galena (PbS) (Fm-3m), interstitial As
functional: r2SCAN+rVV10
distance from the As atom to its nearest neighbour, S (charge +1): 2.47 Å
distance from the As atom to its nearest neighbour, S (charge -1): 2.18 Å